Calculated properties

At the PBEsol level, hcp copper shows a DOS within ~0.2 eV of EF of 0.326 states/eV per atom, a ⟨vF⟩ of 9.597 10⁵ m/s, a GH of 56.73 GPa, a Hill Young's modulus EH of 152.6 GPa, a C11 of 244.8 GPa and a C12 of 142.4 GPa. In experiments on Cu (Fm-3m), the shear modulus is 48.3 GPa (293 K, isotropic aggregate). In experiments on Cu (phase not stated), the Young's modulus is 117 GPa (polycrystal, 75 K, 99.98% Cu).
According to HSE06+D3(BJ), scandium tantalate (space group Pnc2) has a theoretical electronic band gap of 5.23 eV.